Calculated properties

HSE predicts that substitutional defect Si_S in an unsupported 1T-PtS2 sheet one monolayer thick (remark: the same atoms are lower as another defect; a charge is only barely stable; such values missed their lab check) has an E(+1/0) - E_VBM of 0.09 eV, an E_CBM - E(+1/0) of 2.60 eV and a (+1/0) charge transition level relative to the vacuum level of -6.92 eV. DD-PBE0 on HSE06 geometries predicts that the Mg_Al–C_Al pair in alpha-Al2O3 (charge +2, spin 1, about C1 symmetry, nucleus: O with 4 Al at 1.86 to 2.03 Å, 2.5 Å from the atom with the most spin) (remark: the sign means little, as η is near 1) has a ¹⁷O quadrupolar coupling constant CQ of 1.10 MHz.